First-principles data

| Formula | Symmetry | Case | Functional | Remark | Electronic DOS in a window of about ±0.2 eV centered on the Fermi energy [states/eV per atom] |
|---|---|---|---|---|---|
| Mo4Ge3Sn | Amm2, No. 38 | at 1 GPa | DFT-r2SCAN | - | 0.726 |
| NbTiMoS6 | P3m1, No. 156 | (0001) biaxial strain, ε = -2% | optB86b-vdW | doubtful: the average over energy may be far from the value at the Fermi level itself, and can even change the other way | 0.415 |
| BaSbO3 | Pm-3m | at 2 GPa | SCAN | - | 0.135 |
| Sr2IrGe | R3m | - | TM | - | 0.908 |